DFT results

When Zn₁₇VW₁₈N₃₆ in P-3m1, No. 164 is calculated with r2SCAN meta-GGA, the formation energy from the elements is -0.4 eV per atom.
When CaY2O4 in Fd-3m is calculated with HSEsol, the formation energy from the elements is -3.6 eV per atom.
When scheelite-type LuVO4 in I41/a is calculated with r2SCAN meta-GGA, the formation energy from the elements is -3.2 eV per atom.
When Ca₂TiO₄ in I4/mmm, No. 139 is calculated with r2SCAN+rVV10, the formation energy from the elements is -3.4 eV per atom.
When Sr₂Ag₂Al in Fdd2, No. 43 is calculated with r2SCAN meta-GGA, the formation energy from the elements is -0.3 eV per atom.
When Pd₆Si in Cmcm, No. 63 is calculated with r2SCAN meta-GGA, the formation energy from the elements is -0.3 eV per atom.
When RhAs₃ in Im-3, No. 204 is calculated with r2SCAN meta-GGA, the formation energy from the elements is -0.5 eV per atom.
We ran HSE06 hybrid DFT on CsCuMgS₂ in Cmme, No. 67 and found that its formation energy from the elements is -1.2 eV per atom.
We ran r2SCAN meta-GGA on β1-Cu₃Al and found that its formation energy from the elements is -0.2 eV per atom. Experiment gives Cu3Al (phase not stated) a formation enthalpy of -16.8 kcal/mol (298 K).
When BaUO₃ in Pnma, No. 62 is calculated with r2SCAN meta-GGA, the formation energy from the elements is -3.4 eV per atom. Measurements on BaUO3 (phase not stated) find a formation enthalpy of -1690 kJ/mol, or -3.503 eV/atom (single crystal, 298.15 K, selected value from critical review).
When Zr₂Au₃Al₅ in Cmc2₁, No. 36 is calculated with r2SCAN+rVV10, the formation energy from the elements is -0.6 eV per atom.
When SrGe₄O₉ in P321, No. 150 is calculated with r2SCAN meta-GGA, the formation energy from the elements is -2.1 eV per atom.
We ran HSE06 hybrid DFT on MgGa₂SiN₄ in Pmn2₁, No. 31 and found that its formation energy from the elements is -0.9 eV per atom.
When Pd₈Al₂Sb in C2/m, No. 12 is calculated with r2SCAN meta-GGA, the formation energy from the elements is -0.6 eV per atom.
We ran r2SCAN meta-GGA on Ti₂Ni₂₁B₆ in Fm-3m, No. 225 (NM calculation) and found that its formation energy from the elements is -0.4 eV per atom.
We ran r2SCAN meta-GGA on PrCuSe2 in P21/c and found that its formation energy from the elements is -1.5 eV per atom.